formula, symmetry, system, functional, remark, ⁹¹Zr dipolar hyperfine term T (A∥ = a_iso + 2T) [MHz]
monoclinic O2Zr, P2_1/c, "indium incorporated on the zirconium sublattice, charge 0, spin 1/2, about C1 symmetry, nucleus: Zr with 7 O at 2.09 to 2.20 Å, 2.09 Å from the atom with the most spin", HSE06 hybrid DFT, "a lower, rearranged state exists; the isotropic part lacks core polarization", -0.61